Crystal; Space group; Case; Theory; Remark; Result
α-cristobalite SiO2(101) with 4.9 Q³ silanols/nm²; -; "Sb atom (in C8H23OSb2Si2; bonded to 2 Si and Sb) of the adsorbed product of the step O-Sb(OEt)2* + Sb(SiMe3)3 → O-Sb(OEt)(Sb(SiMe3)2)* + SiMe3(OEt) (earlier: Sb(OEt)3 binds at O-H and loses OEt as EtOH), coverage 0.61 × 10¹⁴ cm⁻²"; r2SCAN on r2SCAN+rVV10 geometries; the product may have lower forms; ground-state Bader charge of Sb -0.35 e
amorphous In-Ga oxide (In:Ga = 2:1); -; "O atom (bonded to 3 In and 1 Ga; 2.75 Å from the defect) at an O vacancy holding one H (charge -1; as H on metal; the missing O was bonded to 1 In and 2 Ga; nearest metals In at 1.5 Å, Ga at 2.1 Å, Ga at 2.1 Å, In at 3.2 Å and Ga at 3.4 Å)"; DFT (r2SCAN); "such values missed their lab check; a learned potential made the glass; the structure isn't a minimum in HSE06; it may ionize in a larger cell; metals trap two of the electrons, and in HSE06 such forms are almost never as stable as charge +1"; "¹⁷O quadrupolar coupling constant C_Q 5.01 MHz; asymmetry parameter η of the electric field gradient tensor 0.31"
Ir diffusion along the [1-210] symmetric tilt boundary with a (10-11) boundary plane in hcp Ru; -; -; RPBE; the same calculation in r2SCAN missed its lab check; "substitutional Ir energy relative to the most stable Ir site there 0.00 eV; energy difference between the substitutional Ir–vacancy pair on Ru sites and the most stable state of Ir there 1.79 eV"
Ge dangling bond (backed by two Si and one Ge) with N in place of the Ge near the interface of SiO2 on relaxed Si0.5Ge0.5(001); -; 0.9 Å from interface 1 on the Si0.5Ge0.5 side; hybrid DFT (HSE06); "one site in one model; not checked against measurements"; passivation reaction energy (negative if exothermic) exchanging atoms with N2 molecules and Ge (Fermi level at mid-gap of Si0.5Ge0.5) -0.34 eV
cubic magnesium oxide; Fm-3m; Os-on-Mg substitution, charge +2, spin 1, about D4h symmetry, nucleus: O with 1 Os at 2.05 Å and 5 Mg at 2.14 to 2.21 Å, 2.05 Å from the atom with the most spin, mean of 4 alike; r2SCAN on HSE06 geometries; -; "eQV_zz/h at the ¹⁷O nucleus -4.45 MHz; net spin within the atom's Voronoi cell 0.053 electrons"
(001) face of monoclinic HfO2, reconstructed while bare and then modified by O-to-S exchange at 0.9 per nm²; -; recoil ejection of Hf from the surface, outward normal recoil of Hf (5 Hf-O, 1 Hf-S surface bonds, depth 0.88 Å below the top atom), cell area 1.06 nm², 0 K; r2SCAN+rVV10 on r2SCAN geometries; not checked against measurements; vertical dissociation energy for removing a neutral hafnium atom at fixed geometry 23.50 eV
wet-etch reaction in which aqueous OH⁻ breaks the Ge-Ge bond of germanium modeled as a GeH2(GeH3)-GeH3 cluster; -; no further explicit waters, etchant at 1 mol/L, an alternative to the lowest path found, direct path with no adduct; LC-ωPBE-D3(BJ)/SMD//B3LYP-D4; "this method missed its lab check; with so few waters the barrier may be far off; ωB97M-V's barriers for Ge and SiGe are far above those from measured etch rates"; Δ‡G at 25 °C (greatest increase from the reactants or any preceding local minimum) 89.5 kJ/mol
hydroxylated α-Al2O3(0001), with 15.3 bridging OH per nm²; -; reaction O-H* + MoF6 → O-MoF5* + HF (first ligand exchange), 1.37 nm² cell; HSE06-D3(BJ)//r2SCAN+rVV10; r2SCAN+rVV10 missed its lab check on barriers; "activation barrier, largest rise from a minimum to a saddle 0.19 eV; backward barrier, largest climb from a minimum to a saddle 1.10 eV"
hydroxylated (001) surface of anatase TiO2 with 4.7 terminal OH groups per nm²; -; Hf atom (bonded to 4 O, and to 2 O of the surface) of intact adsorbed Hf(OMe)4, coverage 0.78 × 10¹⁴ cm⁻²; PBEsol ΔSCF on r2SCAN+rVV10 geometries; "its lab check passed, but had no case like this; the real surface's full reconstruction is left out; its calibration, in a metal, may not carry over; less sure for a transition metal in a compound"; E_B(Hf 4f7/2) (adsorbate-free surface E_vac = 0, calibrated to one experimental line) 21.82 eV
ordered Hf0.5Zr0.5O2; Pc; Sc–H complex (Sc_Hf–H_i), polar orthorhombic phase, Hf and Zr in alternate (001) planes, charge -1, spin 1/2, about C1 symmetry, nucleus: Zr with 7 O at 2.05 to 2.25 Å, 3.54 Å from the atom with the most spin; r2SCAN on HSE06 geometries; "hardly checked against measurements for such a metal; this charge is never the stable one; the orbital term is left out, and may be large; the isotropic part lacks core polarization; in a test radical the isotropic part was over 25% off the all-electron value"; ⁹¹Zr anisotropic hyperfine coupling constant b (A∥ = a + 2b) 0.97 MHz
SrTiO3 in the perovskite structure with 6 Nd and 6 Al substituting for Sr and Ti, respectively, per 8 f.u.; -; one quasi-random cell, stress-free, space group Amm2, pseudocubic axes a ≤ b ≤ c; DFT-PBEsol; "the same calculation in r2SCAN+rVV10 missed its lab check; omits the quantum motion that keeps real SrTiO3 non-polar"; "soft-mode wavenumber along a 170 1/cm; polar soft-mode frequency ω_SM along b 21 1/cm; polar soft-mode frequency ω_SM along c 21 1/cm; soft-mode fraction of the ionic dielectric constant along a 0.20; fractional soft-mode contribution to ε_ion along b 0.13; soft-mode fraction of the ionic dielectric constant along c 0.13"
a (001) superlattice of perovskite CaTiO3 and CaZrO3; -; 1 and 1 cation planes in turn, stress-free, space group P21, pseudocubic axes a ≤ b; DFT-PBEsol; "not checked against measurements; the cell is polar, so this may be a frozen ferroelectric's response"; ionic polarization calculated from formal charges 6.9 μC/cm2
the aqueous oxidation of the Ge-Si bond of GeH3-SiH3 (a cluster model of SiGe) by ClO⁻; -; 3 further explicit waters, etchant at 1 mol/L, one-step oxidation; PBE0-D3(BJ)/SMD//B3LYP-D4; "this method missed its lab check; the change with temperature is unreliable; only the oxidant's O transfer was searched, and its Cl transfer may be much faster; ωB97M-V's barriers for Ge and SiGe are far above those from measured etch rates"; base-10 logarithm of the per-bond Eyring rate in s⁻¹ at 80 °C and an etchant concentration of 1 mol L⁻¹ 3.4
low-density amorphous structure of InGaZnO4 at 5.53 grams per cubic centimetre; -; "O atom (bonded to 2 In and 1 Zn; 3.62 Å from the defect) at interstitial H (charge +1; as a hydroxyl; nearest metals Ga at 2.3 Å, Zn at 2.3 Å, Zn at 2.7 Å, Ga at 2.8 Å and In at 3.0 Å)"; DFT (r2SCAN); "such values missed their lab check; a learned potential made the glass"; "¹⁷O quadrupolar coupling constant C_Q 5.85 MHz; asymmetry parameter η of the electric field gradient tensor 0.82"
cleavage of the Zr-O bond in Zr(OSiH3)2(OH)-OSiH3 (a model cluster for Zr silicate) by aqueous H3PO4; -; 3 additional explicit waters, etchant concentration 1 mol/L, via initial coordination of the entering group to the metal; LC-ωPBE-D3(BJ)/SMD//B3LYP-D4; "this method missed its lab check; in ωB97M-V/SMD it lies below a neighboring minimum, so is no barrier from that side; includes the metal's uptake of water; the metal may hold too few waters; forms with a further bridge, which can be much lower, were left out"; ΔG of TS2 vs. separated reactants (H transfer, 25 °C) -50.9 kJ/mol
diffusion of the pair of substitutional Ag and a vacancy on Si sites along the (112)[1-10] symmetric tilt grain boundary in C11b WSi2; -; -; RPBE; not checked against measurements; segregation energy relative to the same defect in bulk WSi2 (negative = favourable) -2.32 eV
the sixth transition state in the aqueous cleavage of the Si-O bond of Si(NH2)2(OH)-OSiH3 (a cluster model of silicon oxynitride) by H3PO4 with H3O⁺; -; "3 further explicit waters, etchant at 1 mol/L, its parts already together, associative path; at this point: H transfer"; B3LYP-D4/C-PCM; -; "interatomic distance r(Si-O) for the bond to the departing group 1.730 Å; magnitude of the imaginary vibrational frequency 469 1/cm"
diamond cubic Si; Fd-3m; Al on Si's site next to Sn on Si's site, net spin 1 μB at charge 0 and 0 μB at charge -1; DD-r2SCAN; "the pair isn't bound at some charges; from an extrapolated curve; such values missed their lab check"; "Franck–Condon relaxation energy in charge state 0 after a vertical transition from charge state -1 0.10 eV; Huang–Rhys factor in charge state 0, starting from the geometry of charge state -1 4.5"
Cu(hfac)(vtms) adsorbed on Al/Cu-terminated η2-CuAl(001) (axes b < c < a); -; hfac: hexafluoroacetylacetonate, vtms: vinyltrimethylsilane, SiC5H12; rev-vdW-DF2; -; "longest C-Si bond length in the adsorbate 1.91 Å; r(Cu–O) within the adsorbate 2.14 Å; longest O-C bond length in the adsorbate 1.41 Å; longest C-F bond length in the adsorbate 1.37 Å"
the reaction SiH2I2* → SiH2I* + I* on Si-terminated MnP-type RhSi(011) (axes b < a < c) precovered with 4.4 PF3 per nm²; -; 1.58 nm² cell; rev-vdW-DF2; "this method missed its lab check on clean surfaces' barriers; it binds differently on the clean surface"; transition-state energy relative to that on the clean surface, both referenced to the gas phase 1.11 eV
the gas-phase ligand exchange ScBr3 + TiCl4 → ScBr2Cl + TiBrCl3; -; -; collision theory for hard spheres 5 Å across; "not checked against measurements; no saddle was found, and the real rate may be far lower"; "decadic logarithm of an upper limit on the reaction rate constant in cm³ per molecule per second at 100 °C in the high-pressure limit -9.7; decadic logarithm of an upper limit on the reaction rate constant in cm³ per molecule per second at 200 °C in the high-pressure limit -9.7; decadic logarithm of an upper limit on the reaction rate constant in cm³ per molecule per second at 300 °C in the high-pressure limit -9.6; decadic logarithm of an upper limit on the reaction rate constant in cm³ per molecule per second at 400 °C in the high-pressure limit -9.6"
bilayer of a-ZrO2 on top of a-Al2O3; -; "O atom (bonded to 3 Zr at 2.03 to 2.19 Å; 2.3 Å from the defect's centre; 1.5 Å into the amorphous ZrO2 from the interface) at an O vacancy (charge 0; 0.1 Å into the amorphous Al2O3 from the interface) in a stack"; PBEsol ΔSCF on HSE06 geometries; "atoms' shifts narrowly missed their lab check; one small model of the interface"; "E_B(O 1s, with defect) − E_B(O 1s, same atom without defect) 0.16 eV; O 1s chemical shift due to initial-state effects, relative to the same atom in the defect-free system 0.18 eV; final-state term of ΔE_B(O 1s) relative to the same atom in the defect-free model -0.02 eV"
tetragonal Al3Ru2; I4/mmm; bound Br–vacancy pair, with the vacancy on the Ru site,, Br coordination: 4 Ru + 5 Al, one Al atom shifted from Al site to Ru site; DFT (r2SCAN); -; "minimum Br-Ru distance 2.41 Å; minimum Br-Al distance 2.79 Å; Br offset from the closest perfect-lattice Al position (a vacancy) 0.11 Å"
Ru65Ta35 (amorphous); -; structure obtained by quenching the liquid; LDA on PBEsol geometries; a learned potential made the glass; electronic DOS N(ε_F) per atom 0.83 states/(eV atom)